Simulation summary

| formula | case | method | remark | total spin-up minus spin-down population of the C atoms [electrons] | total spin-up minus spin-down population of the O atoms [electrons] | total spin-up minus spin-down population of the P atoms [electrons] | total spin-up minus spin-down population of the Si atoms [electrons] |
|---|---|---|---|---|---|---|---|
| 4H-silicon carbide | P substituting for Si adjacent to an O interstitial defect, 4H host, h site of the Si sublattice, 0 charge state, spin-1/2, near-Cs symmetry | DD-PBE0 on HSE06 geometries | this charge is never the stable one | 0.34 | 0.02 | 0.29 | 0.35 |